Calculated properties

## zinc-blende GaP (F-43m), Si on Ga's site next to a vacancy of Ga, charge 0, spin 1, about Cs symmetry, nucleus: P with 1 Si at 2.23 Å and 2 Ga at 2.38 Å, 3.69 Å from the atom with the most spin
DD-PBE0 on HSE06 geometries results
net spin on the atom (in its Voronoi cell): 0.070 electrons

## Si, Ga$_{\mathrm{Si}}$-S$_{\mathrm{Si}}$ complex, charge 0, spin 1/2, about C3v symmetry, nucleus: Si with 4 Si at 2.35 to 2.36 Å, 3.86 Å from the atom with the most spin, mean of 3 alike
DD-PBE0 on HSE06 geometries results
remark: probably depends on the cell's size
net spin on the atom (in its Voronoi cell): 0.008 electrons

## ordered Hf$_{0.5}$Zr$_{0.5}$O$_2$ (Pc, monoclinic), Ta$_{\mathrm{Hf}}$-H$_{\mathrm{i}}$ complex, polar orthorhombic phase, Hf and Zr in alternate (001) planes, charge -1, spin 1/2, about C1 symmetry, nucleus: Zr with 7 O at 2.03 to 2.27 Å, 3.42 Å from the atom with the most spin
DD-PBE0 on HSE06 geometries results
net spin on the atom (in its Voronoi cell): 0.010 electrons

## monoclinic HfO$_2$ (P2$_1$/c, monoclinic), W$_{\mathrm{Hf}}$-Y$_{\mathrm{Hf}}$ complex, charge -1, spin 1, about C1 symmetry, nucleus: Hf with 7 O at 2.04 to 2.24 Å, 3.4 Å from the atom with the most spin
DD-PBE0 on HSE06 geometries results
net spin on the atom (in its Voronoi cell): 0.006 electrons

## 4H-SiC (P63mc), Cl on C's site next to P on C's site, 4H polytype, charge -1, spin 1/2, on the hexagonal site of C and the quasi-cubic site of C, about C1 symmetry, nucleus: Si with 3 C at 1.83 to 1.84 Å and 1 Cl at 2.38 Å, with the most spin
PBEsol on HSE06 geometries results
remark: probably depends on the cell's size
net spin on the atom (in its Voronoi cell): 0.189 electrons

## wurtzite AlN (P63mc), Ti on Al's site next to interstitial H, charge +1, spin 1/2, about Cs symmetry, nucleus: Ti with 4 N at 1.94 to 2.14 Å, part of the defect and with the most spin
PBEsol on HSE06 geometries results
remark: this charge is never the stable one
net spin on the atom (in its Voronoi cell): 0.814 electrons

## alpha-quartz SiO$_2$, Zr$_{\mathrm{Si}}$-O$_{\mathrm{i}}$ complex, charge -1, spin 1/2, about C1 symmetry, nucleus: Si with 4 O at 1.59 to 1.63 Å, 2.92 Å from the atom with the most spin
DD-PBE0 on HSE06 geometries results
net spin on the atom (in its Voronoi cell): -0.001 electrons

## HfSiO4 (I41/amd), P on Si's site next to interstitial H, charge -1, spin 1/2, about C1 symmetry, nucleus: Si with 4 O at 1.63 to 1.64 Å, 3.32 Å from the atom with the most spin
DD-PBE0 on HSE06 geometries results
remark: this charge is never the stable one
net spin on the atom (in its Voronoi cell): 0.020 electrons

## zinc-blende Si$_{0.5}$Ge$_{0.5}$, W$_{\mathrm{Si}}$, an ordered alloy, charge 0, spin 1, about Td symmetry, nucleus: Ge with 3 Si at 2.40 Å and 1 W at 2.49 Å, 2.49 Å from the atom with the most spin, mean of 4 alike
PBEsol on HSE06 geometries results
net spin on the atom (in its Voronoi cell): 0.027 electrons

## hexagonal La$_2$O$_3$, Hf$_{\mathrm{La}}$-O$_{\mathrm{i}}$ complex, charge 0, spin 1/2, about Cs symmetry, nucleus: La with 7 O at 2.37 to 2.72 Å, 2.42 Å from the atom with the most spin
DD-PBE0 on HSE06 geometries results
remark: this charge is never the stable one
net spin on the atom (in its Voronoi cell): 0.015 electrons

## Ge, B$_{\mathrm{Ge}}$-S$_{\mathrm{Ge}}$ complex, at the measured lattice, charge 0, spin 1/2, about Cs symmetry, nucleus: Ge with 4 Ge at 2.45 Å, 6.12 Å from the atom with the most spin, mean of 2 alike
PBEsol on HSE06 geometries results
net spin on the atom (in its Voronoi cell): 0.017 electrons

## β-Si$_3$N$_4$ (P6$_3$/m, hexagonal), Bi$_{\mathrm{Si}}$, charge -2, spin 1/2, about Cs symmetry, nucleus: Si with 4 N at 1.71 to 1.74 Å, 5.66 Å from the atom with the most spin, mean of 2 alike
DD-PBE0 on HSE06 geometries results
net spin on the atom (in its Voronoi cell): 0.001 electrons

## zinc-blende GaAs (F-43m), Ag on Ga's site, charge -1, spin 1/2, about C1 symmetry, nucleus: As with 4 Ga at 2.46 to 2.47 Å, 3.96 Å from the atom with the most spin
HSE06 results
remark: sensitive to the k-mesh
net spin on the atom (in its Voronoi cell): 0.043 electrons
net s spin on the atom (in its PAW sphere): 0.002 electrons
net p spin on the atom (in its PAW sphere): 0.025 electrons

## tetragonal rutile SnO$_2$, Zn$_{\mathrm{Sn}}$, charge +1, spin 3/2, about Cs symmetry, nucleus: Sn with 6 O at 2.06 to 2.09 Å, 4.24 Å from the atom with the most spin, mean of 2 alike
PBEsol on HSE06 geometries results
remark: a lower, rearranged state exists; not a gapped ground state in this method
net spin on the atom (in its Voronoi cell): 0.000 electrons

## monoclinic ZrO2 (P21/c), Ge on Zr's site next to Y on Zr's site, charge 0, spin 1/2, about C1 symmetry, nucleus: Y with 7 O at 2.16 to 2.59 Å, part of the defect, 4.55 Å from the atom with the most spin
DD-PBE0 on HSE06 geometries results
remark: a lower, rearranged state exists
net spin on the atom (in its Voronoi cell): 0.006 electrons